Computed values

Calculations on bond cleavage in adsorbed SiH2Br yielding SiHBr* + H* on the Mo/Si termination of tetragonal MoSi2(110) with optB88-vdW//rev-vdW-DF2 (remark: the same calculation in rev-vdW-DF2 missed its lab check; a lower path, on which other bonds change too, may exist; further bonds break past the saddle) yield a forward activation barrier from the adsorbed reactant of 0.58 eV.